formula	case	functional	remark	result
gaseous AsH2(iPr)	name: isopropylarsine	G0W0@ωB97X-D3(BJ)//ωB97X-D3(BJ)	-	ionization energy of occupied level 1, counted from the highest, degenerate levels grouped 9.4 eV; ionization energy of occupied level 2, counted from the highest, degenerate levels grouped 11.1 eV; ionization energy of occupied level 3, counted from the highest, degenerate levels grouped 12.2 eV; ionization energy of occupied level 4, counted from the highest, degenerate levels grouped 12.5 eV; ionization energy of occupied level 5, counted from the highest, degenerate levels grouped 12.8 eV; ionization energy of occupied level 6, counted from the highest, degenerate levels grouped 13.9 eV
gaseous YH(NMe2)2	name: bis(dimethylamido)hydridoyttrium	G0W0@ωB97X-D3(BJ)//ωB97X-D3(BJ)	not checked against measurements	ionization energy of occupied level 1, counted from the highest, degenerate levels grouped 8.0 eV; ionization energy of occupied level 2, counted from the highest, degenerate levels grouped 8.3 eV; ionization energy of occupied level 3, counted from the highest, degenerate levels grouped 8.9 eV; ionization energy of occupied level 4, counted from the highest, degenerate levels grouped 10.6 eV; ionization energy of occupied level 5, counted from the highest, degenerate levels grouped 12.9 eV; ionization energy of occupied level 6, counted from the highest, degenerate levels grouped 13.7 eV
gaseous Ag(NH3)	name: amminesilver	G0W0@ωB97X-D3(BJ)//ωB97X-D3(BJ)	not checked against measurements	ionization energy of occupied level 1, counted from the highest, degenerate levels grouped 5.8 eV; ionization energy of occupied level 2, counted from the highest, degenerate levels grouped 10.2 eV; ionization energy of occupied level 3, counted from the highest, degenerate levels grouped 10.4 eV; ionization energy of occupied level 4, counted from the highest, degenerate levels grouped 11.0 eV; ionization energy of occupied level 5, counted from the highest, degenerate levels grouped 11.1 eV; ionization energy of occupied level 6, counted from the highest, degenerate levels grouped 12.5 eV
gaseous InFI2	name: fluorodiiodoindium	G0W0@ωB97X-D3(BJ)//ωB97X-D3(BJ)	-	ionization energy of occupied level 1, counted from the highest, degenerate levels grouped 10.3 eV
gaseous Co(acac)(CO)	name: (acetylacetonato)(carbonyl)cobalt	G0W0@ωB97X-D3(BJ)//ωB97X-D3(BJ)	not checked against measurements	ionization energy of occupied level 1, counted from the highest, degenerate levels grouped 7.7 eV; ionization energy of occupied level 2, counted from the highest, degenerate levels grouped 8.0 eV; ionization energy of occupied level 3, counted from the highest, degenerate levels grouped 8.1 eV; ionization energy of occupied level 4, counted from the highest, degenerate levels grouped 8.2 eV; ionization energy of occupied level 5, counted from the highest, degenerate levels grouped 8.5 eV; ionization energy of occupied level 6, counted from the highest, degenerate levels grouped 8.6 eV
gaseous Ru(NMe2)2	name: bis(dimethylamido)ruthenium	G0W0@ωB97X-D3(BJ)//ωB97X-D3(BJ)	not checked against measurements	ionization energy of occupied level 1, counted from the highest, degenerate levels grouped 6.6 eV; ionization energy of occupied level 2, counted from the highest, degenerate levels grouped 7.0 eV; ionization energy of occupied level 3, counted from the highest, degenerate levels grouped 7.4 eV; ionization energy of occupied level 4, counted from the highest, degenerate levels grouped 7.8 eV; ionization energy of occupied level 5, counted from the highest, degenerate levels grouped 8.0 eV; ionization energy of occupied level 6, counted from the highest, degenerate levels grouped 8.4 eV
gaseous Ir(SiH3)(CO)	name: carbonyl(silyl)iridium	G0W0@ωB97X-D3(BJ)//ωB97X-D3(BJ)	not checked against measurements	ionization energy of occupied level 1, counted from the highest, degenerate levels grouped 8.1 eV; ionization energy of occupied level 2, counted from the highest, degenerate levels grouped 8.6 eV; ionization energy of occupied level 3, counted from the highest, degenerate levels grouped 9.5 eV; ionization energy of occupied level 4, counted from the highest, degenerate levels grouped 10.0 eV; ionization energy of occupied level 5, counted from the highest, degenerate levels grouped 10.9 eV; ionization energy of occupied level 6, counted from the highest, degenerate levels grouped 12.4 eV
gaseous InMe2(OSiH3)	name: dimethyl(siloxo)indium	G0W0@ωB97X-D3(BJ)//ωB97X-D3(BJ)	-	ionization energy of occupied level 1, counted from the highest, degenerate levels grouped 9.9 eV
gaseous WF5(SMe)	name: pentafluoro(methanethiolato)tungsten	G0W0@ωB97X-D3(BJ)//ωB97X-D3(BJ)	not checked against measurements	ionization energy of occupied level 1, counted from the highest, degenerate levels grouped 10.5 eV; ionization energy of occupied level 2, counted from the highest, degenerate levels grouped 11.5 eV; ionization energy of occupied level 3, counted from the highest, degenerate levels grouped 13.7 eV; ionization energy of occupied level 4, counted from the highest, degenerate levels grouped 14.5 eV; ionization energy of occupied level 5, counted from the highest, degenerate levels grouped 14.8 eV; ionization energy of occupied level 6, counted from the highest, degenerate levels grouped 14.9 eV
gaseous Mo(CO)4(NMe3)	name: tetracarbonyl(trimethylamine)molybdenum	G0W0@ωB97X-D3(BJ)//ωB97X-D3(BJ)	not checked against measurements	ionization energy of occupied level 1, counted from the highest, degenerate levels grouped 7.3 eV; ionization energy of occupied level 2, counted from the highest, degenerate levels grouped 7.6 eV; ionization energy of occupied level 3, counted from the highest, degenerate levels grouped 11.0 eV; ionization energy of occupied level 4, counted from the highest, degenerate levels grouped 13.0 eV; ionization energy of occupied level 5, counted from the highest, degenerate levels grouped 13.7 eV; ionization energy of occupied level 6, counted from the highest, degenerate levels grouped 14.0 eV
gaseous Ru(Me-amd)2	name: bis(N,N'-dimethylacetamidinato)ruthenium	G0W0@ωB97X-D3(BJ)//ωB97X-D3(BJ)	not checked against measurements	ionization energy of occupied level 1, counted from the highest, degenerate levels grouped 6.3 eV; ionization energy of occupied level 2, counted from the highest, degenerate levels grouped 6.8 eV; ionization energy of occupied level 3, counted from the highest, degenerate levels grouped 6.8 eV; ionization energy of occupied level 4, counted from the highest, degenerate levels grouped 7.1 eV; ionization energy of occupied level 5, counted from the highest, degenerate levels grouped 7.4 eV; ionization energy of occupied level 6, counted from the highest, degenerate levels grouped 7.6 eV
gaseous HONO	name: nitrous acid	G0W0@ωB97X-D3(BJ)//ωB97X-D3(BJ)	-	ionization energy of occupied level 1, counted from the highest, degenerate levels grouped 11.6 eV; ionization energy of occupied level 2, counted from the highest, degenerate levels grouped 13.4 eV; ionization energy of occupied level 3, counted from the highest, degenerate levels grouped 15.1 eV; ionization energy of occupied level 4, counted from the highest, degenerate levels grouped 18.0 eV; ionization energy of occupied level 5, counted from the highest, degenerate levels grouped 19.5 eV